Relaxed structures from a DFT study of an adatom of I on free-standing monolayer 2H-MoSe2

They can include metastable forms and reference structures, such as a clean host or a free molecule. Learned potentials proposed many of the starting structures, and made any amorphous part.

A slab (IMo36Se72, charge +2, net moment 1 μB), relaxed in r2SCAN+rVV10:
109
Lattice="19.822 0 0 -9.911 17.1663 0 0 0 19" pbc="T T F"
Se -0.008 1.917 6.644
Se 3.314 1.916 6.644
Se 6.609 1.906 6.644
Se 9.911 1.91 6.634
Se 13.216 1.908 6.633
Se 16.516 1.906 6.644
Se -1.651 4.771 6.637
Se 1.651 4.761 6.645
Se 4.958 4.773 6.639
Se 8.264 4.768 6.635
Se 11.562 4.766 6.632
Se 14.864 4.77 6.634
Se -3.305 7.627 6.635
Se -0.001 7.629 6.637
Se 3.307 7.627 6.636
Se 6.607 7.627 6.635
Se 9.911 7.63 6.634
Se 13.217 7.628 6.635
Se -4.955 10.488 6.638
Se -1.65 10.491 6.638
Se 1.651 10.488 6.636
Se 4.956 10.492 6.637
Se 8.261 10.486 6.638
Se 11.563 10.486 6.647
Se -6.601 13.34 6.644
Se 9.907 13.341 6.643
Se -3.309 13.351 6.647
Se -0.002 13.354 6.636
Se 3.307 13.351 6.636
Se 6.611 13.351 6.648
Se -4.944 16.216 6.643
Se -1.645 16.213 6.64
Se 1.651 16.21 6.634
Se 4.951 16.215 6.639
Se 8.25 16.214 6.642
Se -8.26 16.21 6.706
Mo 3.36 0.032 8.321
Mo 9.918 0.004 8.296
Mo 13.209 0.002 8.295
Mo 19.764 0.033 8.32
Mo -1.658 2.873 8.305
Mo 1.654 2.855 8.309
Mo 4.962 2.873 8.305
Mo 8.261 2.862 8.297
Mo 11.566 2.859 8.293
Mo 14.863 2.864 8.297
Mo -3.304 5.721 8.296
Mo -0.001 5.723 8.299
Mo 3.303 5.722 8.3
Mo 6.613 5.722 8.296
Mo 9.915 5.724 8.294
Mo 13.21 5.721 8.294
Mo -4.954 8.583 8.296
Mo -1.656 8.581 8.296
Mo 1.655 8.58 8.296
Mo 4.958 8.585 8.296
Mo 8.257 8.579 8.296
Mo 11.564 8.573 8.298
Mo -6.599 11.435 8.307
Mo -3.304 11.437 8.3
Mo 0.003 11.448 8.296
Mo 3.301 11.444 8.296
Mo 6.611 11.436 8.3
Mo 9.903 11.439 8.306
Mo 11.563 14.235 8.321
Mo -4.958 14.311 8.31
Mo -1.651 14.306 8.3
Mo 1.654 14.302 8.296
Mo 4.953 14.31 8.299
Mo 8.264 14.309 8.31
Mo -3.292 17.162 8.306
Mo 6.599 17.16 8.305
Se -8.26 16.21 9.826
Se -0.017 1.937 9.973
Se 3.324 1.936 9.974
Se 6.619 1.912 9.961
Se 9.915 1.911 9.956
Se 13.213 1.908 9.956
Se 16.506 1.912 9.96
Se -1.656 4.781 9.962
Se 1.651 4.773 9.961
Se 4.962 4.783 9.96
Se 8.266 4.77 9.955
Se 11.562 4.765 9.954
Se 14.862 4.772 9.955
Se -3.305 7.626 9.956
Se 0 7.633 9.956
Se 3.307 7.631 9.957
Se 6.607 7.627 9.956
Se 9.91 7.626 9.957
Se 13.218 7.624 9.956
Se -4.948 10.479 9.964
Se -1.647 10.489 9.956
Se 1.651 10.488 9.955
Se 4.952 10.49 9.957
Se 8.254 10.476 9.963
Se 11.562 10.474 9.96
Se -6.589 13.323 9.975
Se -3.299 13.346 9.961
Se 3.304 13.349 9.957
Se 6.601 13.346 9.959
Se 9.894 13.324 9.976
Se 0.002 13.352 9.958
Se -4.922 16.215 9.976
Se -1.634 16.212 9.96
Se 1.652 16.21 9.956
Se 4.94 16.214 9.96
Se 8.228 16.212 9.976
I -8.262 16.208 12.368

A slab (IMo36Se72, charge +1), relaxed in r2SCAN+rVV10:
109
Lattice="19.822 0 0 -9.911 17.1663 0 0 0 19" pbc="T T F"
Se -0.008 1.918 6.639
Se 3.313 1.918 6.639
Se 6.611 1.908 6.644
Se 9.913 1.908 6.634
Se 13.214 1.909 6.634
Se 16.515 1.909 6.643
Se -1.655 4.773 6.637
Se 1.652 4.765 6.644
Se 4.96 4.773 6.637
Se 8.262 4.768 6.634
Se 11.564 4.768 6.634
Se 14.865 4.768 6.634
Se -3.304 7.629 6.636
Se 0 7.629 6.637
Se 3.304 7.629 6.636
Se 6.609 7.629 6.635
Se 9.913 7.627 6.634
Se 13.214 7.627 6.635
Se -4.952 10.485 6.639
Se -1.652 10.49 6.638
Se 1.652 10.49 6.637
Se 4.956 10.49 6.636
Se 8.257 10.484 6.638
Se 11.564 10.486 6.645
Se -6.601 13.338 6.641
Se 9.906 13.338 6.64
Se -3.306 13.352 6.647
Se 0 13.351 6.638
Se 3.304 13.351 6.637
Se 6.61 13.352 6.645
Se -4.941 16.214 6.64
Se -1.645 16.212 6.639
Se 1.652 16.212 6.636
Se 4.95 16.213 6.637
Se 8.246 16.214 6.639
Se -8.259 16.212 6.695
Mo 3.36 0.032 8.313
Mo 9.915 0.003 8.295
Mo 13.212 0.002 8.294
Mo 19.766 0.032 8.313
Mo -1.655 2.873 8.301
Mo 1.652 2.856 8.304
Mo 4.96 2.873 8.301
Mo 8.265 2.864 8.295
Mo 11.563 2.862 8.293
Mo 14.862 2.864 8.295
Mo -0.003 5.723 8.297
Mo 3.308 5.723 8.296
Mo 6.612 5.723 8.294
Mo 9.912 5.721 8.293
Mo 13.214 5.721 8.293
Mo 16.514 5.723 8.294
Mo -1.652 8.582 8.295
Mo 1.652 8.582 8.294
Mo 4.957 8.582 8.294
Mo 8.261 8.578 8.294
Mo 11.563 8.576 8.296
Mo 14.866 8.578 8.295
Mo -6.598 11.434 8.303
Mo -3.304 11.44 8.299
Mo 0 11.444 8.295
Mo 3.305 11.444 8.294
Mo 6.608 11.44 8.297
Mo 9.902 11.434 8.302
Mo 11.563 14.24 8.314
Mo -4.96 14.307 8.305
Mo -1.648 14.307 8.299
Mo 1.652 14.305 8.295
Mo 4.953 14.307 8.297
Mo 8.264 14.307 8.304
Mo -3.29 17.162 8.303
Mo 6.595 17.163 8.301
Se -8.259 16.213 9.809
Se -0.016 1.936 9.966
Se 3.321 1.936 9.966
Se 6.619 1.914 9.955
Se 9.916 1.91 9.953
Se 13.211 1.909 9.953
Se 16.507 1.914 9.955
Se -1.659 4.782 9.957
Se 1.652 4.774 9.955
Se 4.963 4.782 9.957
Se 8.264 4.77 9.953
Se 11.563 4.768 9.951
Se 14.863 4.77 9.953
Se -3.304 7.628 9.953
Se 0.001 7.631 9.954
Se 3.305 7.631 9.953
Se 6.608 7.628 9.952
Se 9.911 7.624 9.953
Se 13.215 7.624 9.954
Se -4.947 10.476 9.959
Se -1.649 10.488 9.955
Se 1.653 10.49 9.952
Se 4.954 10.488 9.953
Se 8.251 10.476 9.957
Se 11.563 10.476 9.956
Se -6.591 13.322 9.968
Se -3.298 13.348 9.957
Se 0.003 13.35 9.955
Se 3.302 13.35 9.954
Se 6.602 13.348 9.955
Se 9.895 13.322 9.967
Se -4.922 16.213 9.968
Se -1.636 16.212 9.958
Se 1.653 16.213 9.953
Se 4.94 16.212 9.957
Se 8.226 16.212 9.966
I -8.262 16.214 12.366

A slab (IMo36Se72, charge +1, net moment 2 μB), relaxed in r2SCAN+rVV10:
109
Lattice="19.822 0 0 -9.911 17.1663 0 0 0 19" pbc="T T F"
Se -0.004 1.912 6.428
Se 3.306 1.909 6.427
Se 6.604 1.905 6.433
Se 9.91 1.907 6.433
Se 13.213 1.904 6.433
Se 16.513 1.905 6.432
Se -1.653 4.767 6.433
Se 1.647 4.765 6.435
Se 4.954 4.771 6.433
Se 8.259 4.765 6.433
Se 11.559 4.766 6.433
Se 14.864 4.769 6.433
Se -3.308 7.627 6.434
Se -0.002 7.63 6.435
Se 3.303 7.626 6.435
Se 6.602 7.627 6.433
Se 9.909 7.629 6.433
Se 13.214 7.625 6.433
Se -4.956 10.489 6.433
Se -1.652 10.487 6.435
Se 1.647 10.487 6.435
Se 4.953 10.49 6.434
Se 8.256 10.485 6.432
Se 11.559 10.486 6.432
Se -6.605 13.344 6.427
Se -3.308 13.348 6.434
Se 3.303 13.347 6.434
Se 6.603 13.349 6.435
Se 9.905 13.348 6.426
Se -0.002 13.351 6.434
Se -8.264 16.21 6.433
Se -4.951 16.212 6.427
Se -1.65 16.209 6.432
Se 1.647 16.209 6.433
Se 4.951 16.211 6.432
Se 8.253 16.208 6.426
Mo 3.314 0.005 8.083
Mo 9.909 0.001 8.092
Mo 19.804 0.007 8.085
Mo 1.652 2.854 8.091
Mo 4.953 2.865 8.091
Mo 8.256 2.858 8.092
Mo 11.563 2.858 8.092
Mo 14.863 2.862 8.091
Mo 18.166 2.859 8.091
Mo -3.304 5.719 8.092
Mo -0.004 5.723 8.093
Mo 3.3 5.718 8.093
Mo 6.608 5.719 8.092
Mo 9.909 5.723 8.092
Mo 13.21 5.718 8.092
Mo -1.657 8.579 8.093
Mo 1.652 8.58 8.094
Mo 4.953 8.584 8.093
Mo 8.254 8.579 8.092
Mo 11.563 8.579 8.091
Mo 14.864 8.583 8.092
Mo -3.304 11.44 8.093
Mo -0.003 11.445 8.094
Mo 3.299 11.44 8.094
Mo 6.608 11.44 8.092
Mo 9.906 11.444 8.089
Mo 13.212 11.44 8.091
Mo -4.961 14.308 8.091
Mo -1.656 14.302 8.092
Mo 1.652 14.302 8.093
Mo 4.952 14.306 8.092
Mo 8.258 14.303 8.091
Mo 11.562 14.286 8.085
Mo -3.301 17.162 8.091
Mo 3.299 17.162 8.092
Mo 6.605 17.162 8.089
Se 6.604 1.905 9.749
Se 16.513 1.904 9.749
Se 11.558 10.487 9.749
Se -8.266 16.208 9.695
Se -0.005 1.909 9.752
Se 3.306 1.907 9.752
Se 9.909 1.908 9.751
Se 13.214 1.904 9.75
Se -1.653 4.765 9.751
Se 1.647 4.763 9.751
Se 4.955 4.769 9.752
Se 8.259 4.765 9.751
Se 11.558 4.765 9.751
Se 14.864 4.768 9.751
Se -3.309 7.626 9.752
Se -0.002 7.629 9.752
Se 3.303 7.625 9.752
Se 6.604 7.627 9.751
Se 9.909 7.629 9.75
Se 13.213 7.626 9.75
Se -4.958 10.49 9.751
Se -1.653 10.487 9.752
Se 1.647 10.488 9.753
Se 4.954 10.491 9.752
Se 8.259 10.486 9.751
Se -6.608 13.345 9.752
Se -3.31 13.35 9.75
Se 3.303 13.348 9.752
Se 6.605 13.35 9.75
Se 9.908 13.347 9.752
Se -0.003 13.352 9.752
Se -4.953 16.213 9.751
Se -1.651 16.209 9.751
Se 1.648 16.21 9.751
Se 4.953 16.213 9.751
Se 8.254 16.211 9.752
I -8.59 16.068 12.574

A slab (IMo36Se72, net moment 1 μB), relaxed in r2SCAN+rVV10:
109
Lattice="19.822 0 0 -9.911 17.1663 0 0 0 19" pbc="T T F"
Se -0.002 1.912 6.411
Se 3.306 1.912 6.411
Se 6.607 1.907 6.415
Se 9.911 1.907 6.415
Se 13.214 1.907 6.415
Se 16.518 1.907 6.416
Se -1.653 4.77 6.415
Se 1.651 4.768 6.417
Se 4.956 4.77 6.414
Se 8.259 4.768 6.414
Se 11.563 4.768 6.415
Se 14.866 4.768 6.415
Se -3.303 7.629 6.415
Se 0 7.629 6.416
Se 3.303 7.629 6.416
Se 6.606 7.629 6.414
Se 9.911 7.628 6.413
Se 13.215 7.629 6.414
Se -4.954 10.489 6.414
Se -1.652 10.491 6.416
Se 1.651 10.49 6.416
Se 4.954 10.49 6.415
Se 8.257 10.488 6.413
Se 11.562 10.489 6.414
Se -6.604 13.347 6.408
Se 9.907 13.347 6.409
Se -3.304 13.352 6.416
Se 0 13.351 6.416
Se 3.303 13.351 6.416
Se 6.607 13.351 6.416
Se -8.259 16.212 6.416
Se -4.951 16.211 6.41
Se -1.65 16.211 6.415
Se 1.652 16.212 6.416
Se 4.953 16.212 6.415
Se 8.253 16.211 6.41
Mo 3.318 0.008 8.068
Mo 9.911 0 8.072
Mo 13.214 0 8.073
Mo 19.806 0.008 8.067
Mo -1.652 2.864 8.072
Mo 1.652 2.858 8.072
Mo 4.955 2.864 8.071
Mo 8.26 2.861 8.072
Mo 11.563 2.86 8.072
Mo 14.866 2.861 8.072
Mo -3.304 5.722 8.072
Mo -0.001 5.722 8.073
Mo 3.304 5.722 8.073
Mo 6.608 5.722 8.072
Mo 9.911 5.721 8.071
Mo 13.215 5.722 8.071
Mo -4.956 8.583 8.071
Mo -1.652 8.583 8.073
Mo 1.651 8.583 8.073
Mo 4.955 8.583 8.072
Mo 8.259 8.582 8.071
Mo 11.562 8.582 8.07
Mo -6.605 11.443 8.07
Mo -3.305 11.444 8.072
Mo -0.001 11.444 8.073
Mo 3.303 11.444 8.073
Mo 6.607 11.443 8.072
Mo 9.908 11.442 8.07
Mo -4.959 14.306 8.071
Mo -1.652 14.305 8.073
Mo 1.651 14.305 8.074
Mo 4.955 14.305 8.073
Mo 8.261 14.306 8.072
Mo 11.563 14.287 8.066
Mo -3.302 17.164 8.071
Mo 6.605 17.164 8.072
Se -0.003 1.911 9.732
Se 3.307 1.911 9.732
Se 6.608 1.907 9.728
Se 9.911 1.907 9.73
Se 13.214 1.907 9.73
Se 16.517 1.907 9.729
Se -1.653 4.77 9.73
Se 1.652 4.767 9.729
Se 4.957 4.77 9.73
Se 8.259 4.768 9.729
Se 11.563 4.768 9.729
Se 14.866 4.768 9.729
Se -3.305 7.629 9.729
Se 0 7.629 9.73
Se 3.303 7.629 9.73
Se 6.608 7.629 9.729
Se 9.911 7.629 9.728
Se 13.214 7.629 9.729
Se -4.956 10.489 9.729
Se -1.653 10.491 9.73
Se 1.651 10.49 9.73
Se 4.956 10.49 9.73
Se 8.258 10.488 9.729
Se 11.562 10.489 9.727
Se -6.607 13.346 9.731
Se 9.91 13.346 9.731
Se -3.306 13.352 9.729
Se -0.001 13.351 9.731
Se 3.304 13.351 9.731
Se 6.609 13.351 9.729
Se -8.259 16.21 9.67
Se -4.951 16.213 9.732
Se -1.651 16.212 9.73
Se 1.651 16.212 9.73
Se 4.954 16.212 9.731
Se 8.253 16.212 9.732
I -8.166 16.175 12.592

A slab (IMo36Se72, charge +1), relaxed in HSE06:
109
Lattice="19.6876 0 0 -9.8438 17.05 0 0 0 19" pbc="T T F"
Se 9.843 1.896 6.642
Se 13.124 1.896 6.642
Se -1.643 4.739 6.65
Se 4.924 4.74 6.65
Se 8.204 4.736 6.642
Se 11.484 4.736 6.64
Se 14.764 4.736 6.642
Se -3.282 7.577 6.643
Se 0 7.576 6.646
Se 3.281 7.576 6.646
Se 6.563 7.578 6.644
Se 9.844 7.577 6.642
Se 13.124 7.577 6.642
Se -4.92 10.416 6.649
Se -1.642 10.42 6.645
Se 1.641 10.419 6.645
Se 4.924 10.421 6.646
Se 8.202 10.416 6.649
Se -0.001 13.262 6.645
Se 3.283 13.262 6.646
Se -1.637 16.103 6.649
Se 1.64 16.103 6.643
Se 4.918 16.103 6.649
Se -0.008 1.902 6.663
Se 3.289 1.902 6.663
Se 6.562 1.894 6.658
Se 16.405 1.895 6.658
Se 1.64 4.729 6.661
Se 11.485 10.419 6.657
Se -6.559 13.251 6.661
Se -3.287 13.264 6.659
Se 6.569 13.265 6.66
Se 9.841 13.251 6.662
Se -8.203 16.103 6.733
Se -4.912 16.106 6.662
Se 8.192 16.106 6.663
Mo 3.341 0.034 8.334
Mo 9.847 0.003 8.296
Mo 13.121 0.003 8.296
Mo 19.629 0.034 8.335
Mo 1.641 2.835 8.319
Mo 8.208 2.845 8.298
Mo 11.484 2.842 8.292
Mo 14.76 2.845 8.298
Mo -1.645 2.855 8.311
Mo 4.925 2.855 8.311
Mo -0.004 5.685 8.303
Mo 3.285 5.685 8.303
Mo 6.566 5.685 8.297
Mo 9.844 5.683 8.292
Mo 13.124 5.683 8.292
Mo 16.402 5.685 8.296
Mo -1.641 8.525 8.296
Mo 1.641 8.524 8.296
Mo 4.922 8.525 8.296
Mo 8.204 8.521 8.296
Mo 11.484 8.519 8.297
Mo 14.765 8.521 8.296
Mo -6.552 11.357 8.31
Mo -3.282 11.362 8.302
Mo -0.001 11.367 8.296
Mo 3.282 11.367 8.296
Mo 6.563 11.363 8.302
Mo 9.834 11.357 8.31
Mo 11.485 14.14 8.333
Mo -4.926 14.211 8.317
Mo -1.637 14.211 8.302
Mo 1.641 14.209 8.296
Mo 4.918 14.211 8.302
Mo 8.209 14.212 8.318
Mo -3.268 17.046 8.311
Mo 6.549 17.047 8.311
Se -8.202 16.102 9.832
Se 9.849 1.897 9.947
Se 13.119 1.897 9.947
Se 8.208 4.739 9.947
Se 11.484 4.736 9.943
Se 14.76 4.739 9.947
Se -3.282 7.577 9.947
Se -0.001 7.582 9.949
Se 3.281 7.582 9.95
Se 6.563 7.578 9.947
Se 9.844 7.572 9.947
Se 13.125 7.572 9.946
Se -1.637 10.417 9.948
Se 1.641 10.42 9.946
Se 4.918 10.418 9.949
Se 0.004 13.259 9.949
Se 3.277 13.259 9.949
Se 1.64 16.103 9.947
Se -0.021 1.93 9.976
Se 3.302 1.929 9.975
Se 6.577 1.902 9.955
Se 16.391 1.903 9.955
Se 1.64 4.747 9.956
Se -1.65 4.753 9.956
Se 4.931 4.753 9.956
Se -4.911 10.403 9.955
Se 8.193 10.404 9.956
Se 11.485 10.403 9.955
Se -6.542 13.227 9.974
Se 9.824 13.227 9.974
Se -3.272 13.256 9.955
Se 6.554 13.257 9.956
Se -4.882 16.102 9.975
Se -1.622 16.102 9.955
Se 4.902 16.102 9.956
Se 8.162 16.102 9.976
I -8.195 16.099 12.36

A slab (IMo36Se72, charge -1), relaxed in r2SCAN+rVV10:
109
Lattice="19.822 0 0 -9.911 17.1663 0 0 0 19" pbc="T T F"
Se 0.004 1.908 6.393
Se 3.305 1.895 6.405
Se 6.605 1.907 6.395
Se 9.911 1.906 6.399
Se 13.215 1.907 6.401
Se 16.519 1.908 6.397
Se -1.651 4.769 6.397
Se 1.653 4.763 6.396
Se 4.954 4.763 6.395
Se 8.26 4.767 6.396
Se 11.564 4.768 6.401
Se 14.867 4.769 6.402
Se -3.303 7.63 6.398
Se -0.002 7.629 6.394
Se 3.303 7.627 6.39
Se 6.608 7.627 6.391
Se 9.912 7.629 6.395
Se 13.216 7.63 6.399
Se -4.953 10.494 6.396
Se -1.656 10.495 6.399
Se 1.649 10.491 6.391
Se 4.956 10.49 6.388
Se 8.263 10.493 6.393
Se 11.562 10.492 6.393
Se -6.607 13.361 6.401
Se -3.313 13.357 6.408
Se -0.005 13.352 6.398
Se 3.302 13.352 6.392
Se 6.611 13.352 6.392
Se 9.921 13.357 6.402
Se -8.25 16.207 6.399
Se -4.963 16.207 6.402
Se -1.653 16.208 6.397
Se 1.651 16.212 6.397
Se 4.955 16.213 6.395
Se 8.26 16.21 6.391
Mo 3.304 5.722 8.05
Mo 6.606 5.721 8.05
Mo 1.652 8.583 8.047
Mo 4.955 8.583 8.045
Mo 8.258 8.584 8.048
Mo -6.608 11.447 8.043
Mo 3.304 11.443 8.046
Mo 6.607 11.443 8.047
Mo 4.956 14.303 8.049
Mo -9.908 17.164 8.041
Mo -3.306 17.165 8.045
Mo -1.649 2.861 8.052
Mo 1.653 2.858 8.055
Mo 4.955 2.858 8.056
Mo 8.258 2.86 8.053
Mo 11.563 2.86 8.057
Mo 14.868 2.86 8.056
Mo -3.301 5.723 8.056
Mo 0.002 5.722 8.051
Mo 9.91 5.722 8.054
Mo 13.215 5.723 8.057
Mo -4.954 8.585 8.054
Mo -1.651 8.584 8.053
Mo 11.562 8.585 8.052
Mo -3.306 11.447 8.059
Mo 0.001 11.444 8.053
Mo 9.913 11.445 8.053
Mo -8.251 14.31 8.068
Mo -4.965 14.31 8.072
Mo -1.654 14.305 8.059
Mo 1.651 14.303 8.052
Mo 8.261 14.306 8.052
Mo -6.608 17.155 8.07
Mo 0 17.164 8.054
Mo 3.304 17.164 8.054
Mo 6.609 17.164 8.05
Se 0.003 1.9 9.71
Se 3.304 1.902 9.721
Se 6.605 1.901 9.712
Se 9.908 1.905 9.711
Se 13.216 1.905 9.713
Se 16.523 1.904 9.709
Se -1.648 4.767 9.71
Se 1.654 4.767 9.709
Se 4.955 4.768 9.708
Se 8.256 4.768 9.71
Se 11.562 4.769 9.713
Se 14.868 4.769 9.714
Se -3.303 7.633 9.712
Se 0.003 7.63 9.707
Se 3.305 7.63 9.704
Se 6.606 7.63 9.704
Se 9.91 7.633 9.709
Se 13.214 7.634 9.711
Se -4.961 10.496 9.713
Se -1.652 10.492 9.712
Se 1.654 10.489 9.705
Se 4.955 10.489 9.702
Se 8.259 10.492 9.706
Se 11.565 10.496 9.71
Se 3.305 13.349 9.705
Se 6.609 13.35 9.706
Se -6.61 13.351 9.735
Se -3.308 13.354 9.724
Se 0 13.35 9.711
Se 9.913 13.353 9.718
Se -8.262 16.212 9.734
Se -4.955 16.213 9.736
Se -1.658 16.214 9.712
Se 1.651 16.21 9.711
Se 4.959 16.209 9.708
Se 8.266 16.213 9.708
I -6.603 15.271 12.612

A slab (IMo36Se72, charge -1), relaxed in r2SCAN+rVV10:
109
Lattice="19.822 0 0 -9.911 17.1663 0 0 0 19" pbc="T T F"
Se 0.001 1.899 6.341
Se 3.302 1.902 6.347
Se 16.522 1.904 6.347
Se -1.651 4.766 6.345
Se 1.65 4.765 6.344
Se 4.954 4.766 6.345
Se 14.868 4.767 6.348
Se 3.301 7.631 6.348
Se 6.606 7.63 6.347
Se 9.912 7.63 6.349
Se 8.258 10.494 6.348
Se -8.262 16.213 6.346
Se 8.265 16.214 6.344
Se 6.608 1.901 6.354
Se 9.912 1.901 6.358
Se 13.215 1.902 6.353
Se 8.259 4.764 6.35
Se 11.564 4.765 6.352
Se -3.302 7.632 6.352
Se -0.001 7.632 6.351
Se 13.217 7.631 6.351
Se -4.952 10.494 6.358
Se -1.651 10.495 6.361
Se 1.649 10.494 6.358
Se 4.953 10.494 6.353
Se 11.566 10.494 6.351
Se -6.606 13.354 6.356
Se -3.302 13.352 6.365
Se 0 13.352 6.366
Se 3.302 13.353 6.36
Se 6.608 13.355 6.352
Se 9.913 13.356 6.351
Se -4.956 16.209 6.358
Se -1.651 16.208 6.365
Se 1.652 16.209 6.363
Se 4.958 16.211 6.354
Mo 0 -0.001 8.012
Mo 13.218 -0.002 8.014
Mo -1.645 2.857 7.999
Mo 1.647 2.856 7.998
Mo 4.954 2.859 8.003
Mo 8.258 2.858 8.01
Mo 11.565 2.858 8.011
Mo 14.869 2.86 8.003
Mo -3.301 5.721 8.004
Mo 0 5.721 8.002
Mo 3.302 5.72 8.001
Mo 6.606 5.721 8.003
Mo 9.911 5.721 8.006
Mo 13.217 5.721 8.006
Mo -4.954 8.584 8.01
Mo -1.651 8.583 8.011
Mo 1.651 8.583 8.009
Mo 4.954 8.583 8.005
Mo 8.258 8.584 8.004
Mo 11.564 8.584 8.006
Mo -6.607 11.446 8.012
Mo -3.303 11.445 8.019
Mo 0 11.444 8.02
Mo 3.303 11.445 8.014
Mo 6.608 11.446 8.007
Mo 9.911 11.445 8.004
Mo -8.259 14.312 8.007
Mo -4.956 14.305 8.017
Mo -1.651 14.304 8.024
Mo 1.653 14.304 8.021
Mo 4.957 14.305 8.012
Mo 8.26 14.313 8.004
Mo -6.614 17.163 8.006
Mo -3.305 17.164 8.016
Mo 0.001 17.164 8.02
Mo 6.616 17.163 8.003
Se 0.001 1.9 9.675
Se 3.296 1.906 9.665
Se 6.601 1.909 9.667
Se 9.912 1.909 9.671
Se 13.223 1.908 9.666
Se 16.528 1.905 9.664
Se -1.647 4.761 9.66
Se 1.649 4.762 9.658
Se 4.951 4.766 9.659
Se 8.257 4.769 9.663
Se 11.565 4.769 9.664
Se 14.871 4.765 9.661
Se -3.302 7.624 9.665
Se 0.001 7.623 9.664
Se 3.303 7.625 9.661
Se 6.606 7.629 9.66
Se 9.91 7.63 9.661
Se 13.215 7.628 9.664
Se -4.959 10.49 9.671
Se -1.652 10.486 9.674
Se 1.654 10.486 9.672
Se 4.959 10.49 9.665
Se 8.26 10.493 9.662
Se 11.559 10.493 9.665
Se 0.002 13.35 9.68
Se -6.614 13.356 9.672
Se -3.307 13.351 9.678
Se 3.31 13.351 9.674
Se 6.613 13.356 9.667
Se 9.91 13.358 9.668
Se -8.269 16.218 9.681
Se -4.966 16.214 9.672
Se -1.655 16.214 9.678
Se 1.658 16.214 9.676
Se 4.967 16.213 9.669
Se 8.269 16.218 9.68
I 9.888 17.142 12.659

A slab (IMo36Se72, charge -1), relaxed in HSE06:
109
Lattice="19.6876 0 0 -9.8438 17.05 0 0 0 19" pbc="T T F"
Se 0.006 1.894 6.372
Se 3.281 1.883 6.386
Se 6.556 1.894 6.372
Se 9.841 1.893 6.37
Se 13.125 1.892 6.37
Se 16.409 1.893 6.37
Se -1.637 4.737 6.372
Se 1.644 4.733 6.378
Se 4.919 4.733 6.379
Se 8.199 4.737 6.373
Se 11.482 4.737 6.37
Se 14.767 4.737 6.369
Se -3.279 7.58 6.372
Se 0.002 7.579 6.377
Se 3.281 7.577 6.379
Se 6.561 7.579 6.377
Se 9.841 7.58 6.372
Se 13.125 7.581 6.37
Se -4.919 10.425 6.372
Se -1.642 10.423 6.378
Se 1.64 10.42 6.379
Se 4.922 10.42 6.379
Se 8.204 10.423 6.379
Se 11.482 10.425 6.372
Se -6.563 13.273 6.382
Se -3.291 13.267 6.385
Se -0.004 13.26 6.378
Se 3.281 13.259 6.377
Se 6.567 13.26 6.379
Se 9.854 13.267 6.386
Se -8.193 16.097 6.382
Se -4.932 16.097 6.382
Se -1.644 16.098 6.372
Se 1.639 16.099 6.372
Se 4.923 16.099 6.372
Se 8.206 16.098 6.372
Mo 9.842 -0.001 8.019
Mo 13.125 -0.002 8.02
Mo 16.408 -0.001 8.019
Mo -1.639 2.841 8.019
Mo 1.641 2.84 8.028
Mo 4.921 2.84 8.028
Mo 8.201 2.841 8.019
Mo 11.484 2.841 8.018
Mo 14.766 2.841 8.017
Mo -3.28 5.684 8.02
Mo 0.001 5.683 8.025
Mo 3.281 5.683 8.028
Mo 6.561 5.683 8.025
Mo 9.842 5.684 8.02
Mo 13.125 5.684 8.017
Mo -4.921 8.527 8.019
Mo -1.64 8.526 8.024
Mo 1.641 8.525 8.028
Mo 4.921 8.525 8.028
Mo 8.202 8.526 8.025
Mo 11.484 8.527 8.019
Mo -6.563 11.371 8.015
Mo -3.283 11.368 8.028
Mo 0 11.367 8.028
Mo 3.281 11.366 8.028
Mo 6.562 11.367 8.028
Mo 9.845 11.368 8.028
Mo -8.195 14.213 8.045
Mo -4.93 14.213 8.044
Mo -1.643 14.209 8.028
Mo 1.64 14.207 8.025
Mo 4.923 14.207 8.025
Mo 8.205 14.209 8.028
Mo -9.84 17.048 8.015
Mo -6.563 17.04 8.044
Mo -3.285 17.048 8.015
Se 0 1.888 9.673
Se 3.281 1.892 9.686
Se 6.562 1.888 9.673
Se 9.842 1.893 9.667
Se 13.125 1.895 9.667
Se 16.408 1.894 9.667
Se -1.641 4.734 9.671
Se 1.64 4.734 9.677
Se 4.922 4.734 9.677
Se 8.203 4.734 9.671
Se 11.485 4.736 9.667
Se 14.765 4.736 9.667
Se -3.284 7.579 9.671
Se -0.001 7.577 9.675
Se 3.281 7.577 9.678
Se 6.564 7.577 9.676
Se 9.846 7.579 9.671
Se 13.125 7.58 9.667
Se -4.928 10.423 9.673
Se -1.643 10.42 9.676
Se 1.64 10.42 9.678
Se 4.922 10.42 9.678
Se 8.206 10.42 9.677
Se 11.49 10.423 9.673
Se -6.562 13.26 9.703
Se -3.283 13.262 9.686
Se -0.002 13.263 9.677
Se 3.281 13.263 9.675
Se 6.564 13.263 9.677
Se 9.846 13.262 9.686
Se -8.204 16.103 9.703
Se -4.921 16.103 9.702
Se -1.647 16.106 9.673
Se 1.639 16.104 9.671
Se 4.924 16.104 9.671
Se 8.209 16.106 9.673
I -6.566 15.154 12.631
